Computed values

Calculations on copper zinc telluride (CuZn3Te4) (P-43m) with r²SCAN yield a bulk modulus of 52 GPa.
Calculations on indium lutetium aluminum selenide (In2LuAlSe6) (R3) with MACE-MPA-0+D3(BJ) (machine-learned potential) yield a bulk modulus of 64 GPa.
Calculations on CsKScBiTe4 (P2/m) with PET-MAD-S 1.6 (machine-learned potential) yield a bulk modulus of 29 GPa.
With LDA, we obtain for Sc2Se2Te (R-3m) a bulk modulus of 36 GPa.
With MACE-MPA-0 (machine-learned potential), we obtain for AgCuIn2SeS3 (P1) a bulk modulus of 53 GPa.
With PET-OMat-S (machine-learned potential), we obtain for PbMgCd2TeSSe2 (P1) a bulk modulus of 28 GPa.
Calculations on zirconium ruthenium boride (ZrRu3B) (Pm-3m) with SevenNet-0 (machine-learned potential) yield a bulk modulus of 238 GPa.
Calculations on BaCa2LaAu (P4/mmm) with MACE-MPA-0 (machine-learned potential) yield a bulk modulus of 23 GPa.
Calculations on ordered AlAs0.25Sb0.75 (P3m1) with PET-OMat-S (machine-learned potential) yield a bulk modulus of 51 GPa.
Calculations on rubidium zinc gallium bromide (RbZnGaBr6) (P312) with HSE yield a bulk modulus of 16 GPa.
With GGA-PBEsol, we obtain for intermetallic Pt3AuInSn (P3m1) a bulk modulus of 179 GPa.
Calculations on cesium rubidium gold antimonide (Cs3Rb2AuSb2) (R-3m) with SevenNet-0+D3(BJ) (machine-learned potential) yield a bulk modulus of 13 GPa.
Calculations on RbCaH2F (P4/mmm) with GGA-PBEsol yield a bulk modulus of 32 GPa.
Calculations on Ca4Nb2O9 (P63/m) with GGA-PBEsol yield a bulk modulus of 105 GPa.
Calculations on Ga4Al2BSb7 (R3m) with PET-OMAD-S (machine-learned potential) yield a bulk modulus of 53 GPa.
Calculations on AgCuZnSnTe4 (I-4) with GGA-PBEsol yield a bulk modulus of 50 GPa.